DFT results

Calculations on KLaGeSe$_{4}$ in P2$_{1}$ with HSE yield a theoretical bandgap energy of 2.5 eV.
With GGA-PBEsol, we obtain for 20 µm of 3C-AlGaN2, doped to 2.8e16 cm⁻³ an energy of formation from the binary constituents of 16.0 meV atom⁻¹.
Calculations on the (0001) surface of HgTa2O6 in P-31m with r2SCAN+rVV10 yield an ionisation energy of 7.1 eV.
Calculations on U$_{2}$RuC$_{2}$ in I4/mmm (without spin polarization) with r²SCAN yield a ΔE$_{f}$ of -0.3 eV atom⁻¹.
Calculations on NbBrCl in R-3 with HSE06+D3 yield a volume of 22 Å³/atom.
Calculations on the (110) surface of LiPtIn$_{2}$ in Fm-3m with r²SCAN yield an E$_{surf}$ of 0.7 J/m².
Calculations on In2O3: In2O3 with 1 Al, 1 N and 2 H added, and 1 In removed, in charge state −1, structure 4780b6 with PBEsol yield an E − E$_{initial}$ of -4.22 eV.
With r2SCAN, we obtain for Ge, doped with 10^19.75 cm⁻³ Ga, grown at 900 °C a log₁₀ of the hole density in cm⁻³ of 19.75, an acceptor ionization energy E$_{A}$ of 0.00847 eV and a chemical potential excess over saturation of -0.816 eV.
Calculations on SnGeS3 in P21/c with r2SCAN+rVV10 yield a ΔE$_{f}$ of -0.5 eV atom⁻¹.
With r²SCAN, we obtain for NaGe$_{3}$P$_{3}$ in Pmc2$_{1}$ a D$_{calc}$ of 3.48 g/cm3, an energy relative to competing phases of -20 meV atom⁻¹ and a cohesive energy per atom of 3.49 eV atom⁻¹.
With r²SCAN, we obtain for Er$_{3}$Pt$_{2}$ in C2/m (remark: 4f moments left out) a net spin moment of 0.1 Bohr magnetons per atom.
With r²SCAN, we obtain for interstitial H in GdRu2SiC in Cmcm a binding energy of an extra hydrogen atom to the host lattice of -0.23 eV, an effective volume of one added hydrogen atom of 2.3 Å³ and a total magnetic moment of the cell with one extra H atom relative to the pristine cell of 0.00 μ_B.